Computed values

[transition-state theory on optB88-vdW//r2SCAN+rVV10] clean TiN(100) surface, (cyclopentadienyl)indium adsorbed on a full inhibitor layer of aniline (bound by aniline → C6H6N* + ½ H2; 4.5 per nm²), 10 Pa gas pressure, 1.78 nm² cell (remark: not checked against measurements; its electronic state is in doubt; with estimated vibrations): lg θ_eq for molecular adsorption at 250 °C, with no reactions considered = -9.3
[transition-state theory on optB88-vdW//r2SCAN+rVV10] clean tungsten (110) surface, bis(acetylacetonato)dioxomolybdenum adsorbed on a full inhibitor layer of (dimethylamino)trimethylsilane (bound by SiMe3(NMe2) → SiC5H14N* + ½ H2; 2.0 per nm²), less one molecule per cell,, 10 Pa gas pressure, 1.48 nm² cell (remark: not checked against measurements; with estimated vibrations): lg θ_eq for molecular adsorption at 250 °C, with no reactions considered = 0.0
[transition-state theory on ωB97M-V//r2SCAN+rVV10] amorphous HfO2 with 6.7 OH per nm², reaction O-H* + Hf(OiPr)4 → O-Hf(OiPr)3* + iPrOH (Hf(OiPr)4 = tetraisopropoxohafnium) at a full inhibitor layer of aniline (bound by aniline + OH* → C6H6N* + H2O; 4.2 per nm²), less one molecule per cell,, 1.19 nm² cell, gas at 10 Pa (remark: not checked against measurements; crowded by its periodic images; from a constrained structure, not a true saddle; one patch of a glass that a learned potential made; the true top may be higher; with estimated vibrations): log10 of the surface reaction rate constant relative to the adsorbed state, k in s⁻¹, T = 250 °C = -0.7
[transition-state theory on optB88-vdW//r2SCAN+rVV10] bare Ru(0001), reaction [C4H9S]* + RuCpEt(CO)2 → [C4H9S]Ru(C5H5)Et(CO)* + CO (RuCpEt(CO)2 = dicarbonyl(cyclopentadienyl)(ethyl)ruthenium) at a full inhibitor layer of butanethiol (bound by BuSH → C4H9S* + ½ H2; 5.7 per nm²), less one molecule per cell,, 1.57 nm² cell, gas at 10 Pa (remark: not checked against measurements; from a constrained structure, not a true saddle; with estimated vibrations): log10 of the surface reaction rate constant relative to the adsorbed state, k in s⁻¹, T = 250 °C = -15.4
[r2SCAN+rVV10] bare Cu(111), reaction TiBr4 → TiBr3* + Br* at a full inhibitor layer of aniline (bound by aniline → C6H6N* + ½ H2; 5.4 per nm²), 1.48 nm² cell (remark: not checked against measurements; a surface atom is drawn up, over an unknown barrier; the inhibitors move aside, over an unknown barrier; the top may be a constrained point on the way into the layer; the top of the way in, as none of the reaction's own was located): E_TS relative to the separated reactants = 2.35 eV, shift of the transition-state energy by the inhibitor, inhibited less uninhibited surface, each at its best site = 4.19 eV
[transition-state theory on HSE06-D3(BJ)//r2SCAN+rVV10] amorphous SiO2 with 4.1 OH per nm², reaction [C6H6O3P]* + Ru(tmm)(CO)3 → [C6H6O3P]Ru(tmm)(CO)2* + CO (Ru(tmm)(CO)3 = tricarbonyl(trimethylenemethane)ruthenium) at a full inhibitor layer of phenylphosphonic acid (bound by PhPO3H2 + OH* → PC6H6O3* + H2O; 3.4 per nm²), 1.45 nm² cell, gas at 10 Pa (remark: not checked against measurements; an unconfirmed saddle; one patch of a glass that a learned potential made; the slab has a lower form; with estimated vibrations): Arrhenius activation energy of the reaction from the adsorbed state at 250 °C = 1.83 eV, log10 of the surface reaction rate constant relative to the adsorbed state, k in s⁻¹, T = 250 °C = -5.7, log k_b (base 10, backward reaction, s⁻¹) at 250 °C = 8.9, log10 of the reaction probability at 250 °C = -18.5
[HSE06-D3(BJ)//r2SCAN+rVV10] amorphous Al2O3 film surface with an areal OH density of 7.2/nm², reaction WOCl4 → WOCl3* + Cl* at a full inhibitor layer of aniline (bound by aniline + OH* → C6H6N* + H2O; 4.5 per nm²), less one molecule per cell,, 1.11 nm² of surface per supercell (remark: not checked against measurements; from a constrained structure, not a true saddle; its electronic state is in doubt; one patch of a glass that a learned potential made; the slab has a lower form): activation barrier from the adsorbed state = 1.89 eV
[transition-state theory on r2SCAN+rVV10] Si0.5Ge0.5(100) with Si–Ge dimers each carrying OH on the Si and H on the Ge, the OH alternating sides along the row, reaction Ru(tmm)(CO)3 → Ru(tmm)(CO)2* + CO (Ru(tmm)(CO)3 = tricarbonyl(trimethylenemethane)ruthenium) at a full inhibitor layer of (dimethylamino)trimethylsilane (bound by SiMe3(NMe2) + H* → SiC3H9* + C2H7N; 3.3 per nm²), 10 Pa gas pressure, 1.22 nm² cell (remark: not checked against measurements; from a constrained structure, not a true saddle; one random arrangement of the alloy; with estimated vibrations): base-10 logarithm of the Arrhenius A factor for reaction from the adsorbed precursor state in s⁻¹ at 250 °C = 12.0, log10 of the surface reaction rate constant relative to the adsorbed state, k in s⁻¹, T = 250 °C = -47.7
[r2SCAN+rVV10] Mo(110) surface covered by half a monolayer of oxygen on triply coordinated sites in a (2×1) pattern, MoO2Cl2 adsorbed on a full inhibitor layer of (dimethylamino)trimethylsilane (bound by SiMe3(NMe2) → SiC3H9* + C2H6N*; 1.1 per nm²), 1.82 nm² of surface per supercell (remark: not checked against measurements; the inhibitors move aside, over an unknown barrier): non-dissociative adsorption energy (negative if bound) = -2.44 eV
[transition-state theory on rev-vdW-DF2//r2SCAN+rVV10] OH/4H-SiC(0001) (one OH on every first-layer Si), reaction O-H* + Hf(OtBu)4 → O-Hf(OtBu)3* + tBuOH (Hf(OtBu)4 = tetrakis(tert-butoxo)hafnium), 10 Pa gas pressure, 1.80 nm² cell (remark: this method missed its lab check on sticking probabilities; on the hexagonally stacked one of this polytype's two terraces): Arrhenius activation energy of the reaction from the adsorbed state at 250 °C = 0.60 eV, log10 of the surface reaction rate constant relative to the adsorbed state, k in s⁻¹, T = 250 °C = 2.6, log k_b (base 10, backward reaction, s⁻¹) at 250 °C = 4.5, log10 of the reaction probability at 250 °C = -10.9
[rev-vdW-DF2//r2SCAN+rVV10] a-WO3 with 4.1 OH/nm² (W native oxide model), reaction MoCl5 → MoCl4* + Cl* at a full inhibitor layer of trimethoxy(propyl)silane (bound by Si(nPr)(OMe)3 + H* → SiC5H13O2* + CH4O; 2.0 per nm²), less one molecule per cell,, 1.46 nm² of surface per supercell (remark: not checked against measurements; in the adsorbed product the ligand only bridges to the surface; one patch of a glass that a learned potential made): energy of the adsorbed products relative to the separated reactants = -0.61 eV
[transition-state theory on r2SCAN+rVV10] Si(100)(2×1) saturated with one OH/H pair per dimer (all OH on one side of the row), reaction O-H* + Ru(tmm)(CO)3 → O-Ru(CO)3(tmm·H)* (Ru(tmm)(CO)3 = tricarbonyl(trimethylenemethane)ruthenium) at a full inhibitor layer of (dimethylamino)trimethylsilane (bound by SiMe3(NMe2) + H* → SiC3H9* + C2H7N; 3.4 per nm²), less one molecule per cell,, 10 Pa gas pressure, 1.18 nm² cell (remark: not checked against measurements; with estimated vibrations): base-10 logarithm of the Arrhenius A factor for reaction from the adsorbed precursor state in s⁻¹ at 250 °C = 12.4, log10 of the surface reaction rate constant relative to the adsorbed state, k in s⁻¹, T = 250 °C = -2.8
[rev-vdW-DF2//r2SCAN+rVV10] AlN(0001), with NH2 on three in four of the top Al atoms and NH3 on the rest, carrying the product of Mo(PhEt)2 → Mo(PhEt)* + PhEt, reaction Mo(PhEt)* + H2 → Mo(H2)* + PhEt (with the co-reactant's H-H bond parted), 1.00 nm² cell (remark: not checked against measurements; a lower path may exist; from a constrained structure, not a true saddle; its electronic state is in doubt; the polar slab has an unscreened field; the precursor's own reaction is doubtful): activation barrier from the adsorbed state = 1.41 eV, E_TS relative to the separated reactants = 1.34 eV
[optB88-vdW//r2SCAN+rVV10] amorphous MoO3 surface bearing 4.1 OH groups per square nanometer, a model of the native oxide on Mo metal, reaction C4H12NSi* + H2O → C4H13NOSi + H* at a full inhibitor layer of bis(dimethylamino)dimethylsilane (bound by SiMe2(NMe2)2 + H* → SiC4H12N* + C2H7N; 2.0 per nm²), 1.46 nm² of surface per supercell (remark: r2SCAN+rVV10 missed its lab check on layers' densities and losses; one patch of a glass that a learned potential made): reaction energy from the separated reactants to the separated products = 1.09 eV
[HSE06-D3(BJ)//r2SCAN+rVV10] amorphous Si3N4 with 4.3 NH2 and 4.3 NH per nm², carrying the product of CoCp(CO)2 → Co(C5H5)(CO)* + CO, H2 adsorbed, 1.16 nm² of surface per supercell (remark: not checked against measurements; one patch of a glass that a learned potential made; the precursor's own reaction is doubtful; the slab has a lower form): non-dissociative adsorption energy (negative if bound) = -0.13 eV